First-principles data

- Ga₂Al₄N₃As₃ (P3m1), selenium incorporated on the arsenic sublattice (Se_As) (next to 1 Al and 3 Ga), substitution level 1/9: HSE06 hybrid DFT (remark: doubtful: it includes the strain energy of another functional's geometry) substitutional energy 0.10 eV
- WTi₂Si₂C₅ (R3m), boron incorporated on the carbon sublattice (B_C) (site 3 of 5), substitution level 1/20: r2SCAN meta-GGA substitutional energy 1.95 eV